Compound  Space group  Case  Method  Remark  Result  measured
paraelectric LiO3Ta  -  under uniaxial strain of -2.25% in the [1-100] direction  SevenNet-l3i5 (machine-learned potential)  -  min. optical phonon freq. at Γ (imag. as negative) -160.1 cm⁻¹  -
L12 FePt3  Pm-3m  -  EAM (force field)  not the ground state  min. optical phonon freq. at Γ (imag. as negative) 105.3 cm⁻¹  -
InGaS3  R32  -  MACE-MPA-0 (machine-learned potential)  -  volume per atom 21 Å^3/atom  -
orthorhombic NiGe  Pnma  -3.6% biaxial strain in the (001) plane  PBE  -  DOS within ~0.2 eV of EF 0.357 states/eV per atom; elastic strain energy 23.09 meV/atom; mean biaxial stress (tension positive) -7.204 GPa  -
AuNaO4Sc2  C2/m  under uniaxial strain of -2.4% in the [100] direction  MACE-MPA-0 (machine-learned potential)  -  elastic strain energy 4.193 meV/atom; uniaxial tensile stress (negative in compression) -3.400 GPa  -
CSi2  P-3m1  -  LDA  -  volume per atom 14 Å^3/atom  -
cubic Br3CsPb  Pm-3m  -  r2SCAN  -  volumetric mass density 4.584 g cm⁻³; mean nearest-neighbor separation 3.218 Å; a-axis lattice constant 5.944 Å; avg. NN distance at the Pb site (6 neighbors) 2.972 Å  a = 5.874 Å (cubic perovskite); Br3CsPb (orthorhombic, Pnma): density = 4.86 g/cm³
C2N3Zr5  R-3m  -  LAK  -  E_form -1.5 eV per atom  -
BaCaHfTiO6  I-4  -  LDA  -  volume per atom 12 Å^3/atom  -
C6GeSi5  P3m1  under uniaxial strain of +1.5% in the [11-20] direction  PBEsol  -  a-axis lattice constant 3.106 Å; unit-cell edge length c 15.22 Å; volumetric mass density 3.690 g cm⁻³; mean nearest-neighbor separation 1.893 Å; distance from carbon to the closest atom in its first coordination shell 1.885 Å; longest C bond length in the first coordination shell 1.985 Å  -
C2MoWZr  R3m  -  PET-OMat-S (machine-learned potential)  -  elastic constant C44 103.2 GPa; Poisson's ratio (Hill) 0.281; longitudinal sound velocity vl (polycrystalline) 6.016 km s⁻¹; vt (polycrystal) 3.321 km s⁻¹; θD from the mean sound velocity 469.8 K  -
CsCl-type CaHg  -  -  PBE  -  elastic constant C44 25.90 GPa; Poisson's ratio (Hill) 0.266; longitudinal sound velocity vl (polycrystalline) 2.940 km s⁻¹; vt (polycrystal) 1.659 km s⁻¹; θD from the mean sound velocity 182.2 K  -